First-principles data

[MS-B86bl] tetragonal Pt3Fe2Mo (space group P4/mmm) (remark: doubtful: it includes the strain energy of another functional's geometry): enthalpy of formation = -0.34 eV per atom
[DFT-LDA] rhombohedral GaCs3F6 (space group R-3) (remark: doubtful: it includes the strain energy of another functional's geometry): enthalpy of formation = -2.97 eV per atom
[PET-OMAD-S (machine-learned potential)] Sc3AgAu2Al3 (space group P31c): enthalpy of formation = -0.66 eV per atom
[TM] tetragonal GaRu2W (space group P4/mmm) (remark: doubtful: it includes the strain energy of another functional's geometry): enthalpy of formation = -0.24 eV per atom
[HSE] monoclinic ordered Ga0.625Al0.375Sb (space group Cm): enthalpy of formation = -0.26 eV per atom
[r²SCAN] Hf3TiPd2 (space group P4mm): enthalpy of formation = -0.49 eV per atom
[DFT-LDA] tetragonal Ir5TiSc4 (space group P4/mmm) (remark: doubtful: it includes the strain energy of another functional's geometry): enthalpy of formation = -1.01 eV per atom
[r2SCAN+rVV10] CoTeS2 (space group R-3m): enthalpy of formation = -0.35 eV per atom